Formula & Symmetry & Functional & Volume [Å³ per atom] \\
\hline
MoRh$_4$ intermetallic & I4/m, no. 87 & PBEsol & 13.8 \\